Computed values

1. Al3Ni3Fe2 [Amm2, #38]: MS-PBEl calculated E_g 0.0 eV
2. SnPd5(010) [C2/m, #12], thickness t = 8.0 Å: HSE06 hybrid DFT calculated E_g 0.0 eV
3. TaCsP2O8 [C2/m, #12]: DD-PBE0 calculated E_g 6.7 eV
4. SrAsP2 [Cm, #8]: r2SCAN meta-GGA calculated E_g 0.0 eV
5. Ba5Se4Te [I4/m]: DFT (PBEsol) calculated E_g 1.7 eV
6. CuKCl2, (11-20) slab, ~10 Å thick, indexed on the ordered crystal's axes, outermost K replaced by Na: r2SCAN meta-GGA calculated E_g 3.5 eV
7. Ga2BAs2Sb(100) [Imm2, #44], thickness t = 5.8 Å: HSE06 hybrid DFT calculated E_g 0.8 eV
8. Sn7In2(10-10) [P-31m, #162], thickness t = 19.7 Å: HSE06 hybrid DFT calculated E_g 0.0 eV
9. In5Sr [P6/mmm, #191]: HSEsol calculated E_g 0.0 eV
10. Ti2HfMg3N6 [C2/m, #12]: HSEsol calculated E_g 1.5 eV
11. InCoLa5 [P4/mmm, #123]: SG4 calculated E_g 0.0 eV
12. Ga3PtSc2YGe2(010) [Amm2, #38], thickness t = 11.9 Å: HSE06 hybrid DFT calculated E_g 0.0 eV
13. ZrPo(10-10) [P63/mmc, #194], thickness t = 16.3 Å: r2SCAN meta-GGA calculated E_g 0.0 eV
14. InTi3S6(11-20) [R-3, #148], thickness t = 11.6 Å: DFT (PBEsol) calculated E_g 0.0 eV
15. Nb2TiSnS8 [C2, #5], free-standing 2D crystal, layer count 1: HSE06+D3(BJ) calculated E_g 0.0 eV
16. Pb2NaRbAs2(11-20) [P3m1, #156], thickness t = 8.5 Å: DFT (PBEsol) calculated E_g 0.3 eV